Computed values

According to HSE06, Mg on Al's site in θ-Al2O3 (C2/m) (charge +1, spin 1, on the Al site with 6 O at a mean 1.93 Å, about Cs symmetry, nucleus: O with 2 Al at 1.83 to 1.97 Å and 1 Mg at 2.11 Å, with the most spin, mean of 2 alike) has a ¹⁷O HFC principal value A_ii (lowest in magnitude) of 35.5 MHz, an oxygen-17 hyperfine interaction tensor eigenvalue with the middle absolute value of 36.1 MHz, an oxygen-17 hyperfine interaction tensor eigenvalue farthest from zero of -147 MHz and a core-polarisation term of the isotropic ¹⁷O HFCC of 51.2 MHz.
According to harmonic transition-state theory on optB88-vdW//rev-vdW-DF2, the surface reaction Si2H6* → SiH3SiH2* + H* over Rh(111) at a Me-amd coverage of 2.5 per nm² (1.57 nm² cell, Me-amd: N,N'-dimethylacetamidinate) (remark: the same calculation in rev-vdW-DF2 missed its lab check on clean surfaces' barriers; an adsorbate has partly split; the saddle has no imaginary mode on a rigid slab; the saddle is mainly another motion than the bond's breaking; further bonds break past the saddle) has a 300 °C reverse rate constant per site at unit coverages, log10(k/s⁻¹) of -21.3.